First-principles data

CuCo(001) surface (P2/m), thickness t = 6.1 Å by DFT-PBE => DOS within ~0.2 eV of EF 0.996 states/eV per atom, spin polarisation in the vicinity of the Fermi level -67.96 %, largest on-site spin moment 1.683 μ_B
InPd2La(10-10) surface (P63/mmc), thickness t = 8.0 Å by DFT-PBEsol => DOS within ~0.2 eV of EF 0.654 states/eV per atom
NiFeMn(11-20) surface (P3m1), thickness t = 6.1 Å by DFT-PBEsol (remark: doubtful) => DOS within ~0.2 eV of EF 1.629 states/eV per atom
TlLiGe(10-10) surface (P63mc), thickness t = 11.7 Å by DFT-PBEsol => DOS within ~0.2 eV of EF 0.234 states/eV per atom
In(001) surface (I4/mmm), thickness t = 13.9 Å by DFT-r2SCAN => DOS within ~0.2 eV of EF 0.412 states/eV per atom
CuO (P42/mmc), (101) surface, 5.0 Å film by DFT-PBEsol => DOS within ~0.2 eV of EF 0.641 states/eV per atom
L10 FeNi(101) surface (P4/mmm), thickness t = 6.2 Å by DFT (LDA) => DOS within ~0.2 eV of EF 0.959 states/eV per atom, spin polarisation in the vicinity of the Fermi level -67.20 %, largest on-site spin moment 2.950 μ_B
Ti3ZrN4(010) surface (C2/m), thickness t = 6.1 Å by DFT-PBE => DOS within ~0.2 eV of EF 0.514 states/eV per atom
FeB-type TiSi (Pnma), (100) surface, 6.5 Å film by DFT-PBE (remark: doubtful) => DOS within ~0.2 eV of EF 0.583 states/eV per atom
Ga2ZrSc(110) surface (Pmmm), thickness t = 9.6 Å by DFT-PBEsol => DOS within ~0.2 eV of EF 0.890 states/eV per atom
WTi2Si6(001) surface (C222), thickness t = 19.4 Å by DFT-r2SCAN => DOS within ~0.2 eV of EF 0.482 states/eV per atom
In4Au(001) surface (Ccce), thickness t = 6.4 Å by DFT-PBEsol => DOS within ~0.2 eV of EF 0.540 states/eV per atom
W3GeSi5(010) surface (Fmm2), thickness t = 13.7 Å by DFT-PBEsol => DOS within ~0.2 eV of EF 0.469 states/eV per atom
PtCoFe2(001) surface (Cmcm), thickness t = 6.1 Å by DFT-PBEsol => DOS within ~0.2 eV of EF 0.919 states/eV per atom, spin polarisation in the vicinity of the Fermi level -59.08 %, largest on-site spin moment 3.048 μ_B
Pt3Se4Te2 (C2/m) by DFT (LDA) => DOS within ~0.2 eV of EF 0.291 states/eV per atom
TiWO4(100) surface (I-4m2), thickness t = 5.9 Å by DFT-PBEsol => DOS within ~0.2 eV of EF 0.446 states/eV per atom
bcc V(110) surface, thickness t = 8.5 Å by WC => DOS within ~0.2 eV of EF 1.632 states/eV per atom
HfZrNbN3 (Imm2) by AM05 => DOS within ~0.2 eV of EF 0.321 states/eV per atom
NiPtMo (Imm2) by DFT-PBEsol => DOS within ~0.2 eV of EF 0.673 states/eV per atom, mean carrier speed at the Fermi energy 4.234 10⁵ m/s
AgSb2AlSe5 (P3m1), sheet, 2 layers by DFT (LDA) => DOS within ~0.2 eV of EF 0.218 states/eV per atom
CuZrSiAs(100) surface (P4/nmm), thickness t = 5.5 Å by DFT-PBE => DOS within ~0.2 eV of EF 0.597 states/eV per atom
VTiSi4 (F222) by DFT-PBE => DOS within ~0.2 eV of EF 0.336 states/eV per atom
SnCuAg2(010) surface (P21/m), thickness t = 6.9 Å by rev-vdW-DF2 => DOS within ~0.2 eV of EF 0.325 states/eV per atom
δ-AuSn (P63/mmc), (10-10) surface, 7.5 Å film by DFT-PBEsol => DOS within ~0.2 eV of EF 0.537 states/eV per atom
ReSb4(010) surface (P-1), thickness t = 19.4 Å by optB88-vdW => DOS within ~0.2 eV of EF 0.428 states/eV per atom
HfSeTe (P3m1), sheet, 3 layers by DFT (LDA) => DOS within ~0.2 eV of EF 0.232 states/eV per atom
In2PSb, (11-20) film, about 8 Å thick (on the ordered crystal's own axes), with As for the outermost P by DFT-r2SCAN (remark: doubtful) => DOS within ~0.2 eV of EF 0.481 states/eV per atom
tetragonal WSi2 (I4/mmm), (001) surface, 11.7 Å film by DFT (LDA) => DOS within ~0.2 eV of EF 0.531 states/eV per atom
PbZrPBr (Pmn21), two-dimensional crystal, layer count 2 by PBE+D3(BJ) => DOS within ~0.2 eV of EF 0.427 states/eV per atom
L12 Ni3Fe (Pm-3m), (111) surface, 4.1 Å film by BLYP => DOS within ~0.2 eV of EF 1.183 states/eV per atom, spin polarisation in the vicinity of the Fermi level -67.99 %, largest on-site spin moment 2.865 μ_B
3R-NbS2 (R3m) by DFT (LDA) => DOS within ~0.2 eV of EF 0.858 states/eV per atom, mean carrier speed at the Fermi energy 2.550 10⁵ m/s
MoB4(110) surface (Immm), thickness t = 5.1 Å by DFT-PBE => DOS within ~0.2 eV of EF 0.401 states/eV per atom